Calculated properties

## AlAsGaN (R3m, No. 160)
r²SCAN results
electronic DOS in a window of about ±0.4 eV centered on the Fermi energy: 0.104 states/eV per atom

## O4RuW (Cmmm, No. 65), biaxially strained by -2% in the (010) plane (tetragonal {110})
PBE results
electronic DOS in a window of about ±0.4 eV centered on the Fermi energy: 0.453 states/eV per atom

## GeSi3C3Sn (P3m1), In substituting for Ge, 1 in 4
PBE results
electronic DOS in a window of about ±0.4 eV centered on the Fermi energy: 0.175 states/eV per atom

## Ta2Se3S, sheet
PBEsol results
electronic DOS in a window of about ±0.4 eV centered on the Fermi energy: 0.602 states/eV per atom

## NbMoS4 (P-6m2), under +3% of biaxial strain in the (0001) plane
PBE results
remark: doubtful
electronic DOS in a window of about ±0.4 eV centered on the Fermi energy: 0.373 states/eV per atom

## ordered WGe0.5Si1.5 (Cm, No. 8)
PBEsol results
electronic DOS in a window of about ±0.4 eV centered on the Fermi energy: 0.163 states/eV per atom

## NbO2, ultrathin sheet
PBE results
remark: doubtful
electronic DOS in a window of about ±0.4 eV centered on the Fermi energy: 0.591 states/eV per atom

## MnP-type PtSi, iridium substituting for platinum, site fraction 1/16
LDA results
electronic DOS in a window of about ±0.4 eV centered on the Fermi energy: 0.243 states/eV per atom